DFT results

formula, symmetry, case, theory, remark, result
ordered Hf0.5Zr0.5O2, "Pc, No. 7", "germanium-for-hafnium substitution (Ge_Hf), spin state with total moment 1 μB for defect charge +1 and 0 μB for defect charge 0", HISS, such values missed their lab check, "structural relaxation energy of the q = +1 state from the atomic positions of the q = 0 state 1.51 eV; Huang–Rhys factor in charge state +1, starting from the geometry of charge state 0 45; effective vibrational energy ħΩ of the charge +1 state along the +1/0 configuration coordinate 29 meV; structural relaxation energy of the q = 0 state from the atomic positions of the q = +1 state 1.60 eV; Huang–Rhys factor in charge state 0, starting from the geometry of charge state +1 49; effective vibrational energy ħΩ of the charge 0 state along the +1/0 configuration coordinate 29 meV"
Si-I, -, "aluminum–vacancy complex (Al_Si–V_Si), ground-state structure at each charge state q", HSE06, -, (1+/0) CTL above the VBM 0.23 eV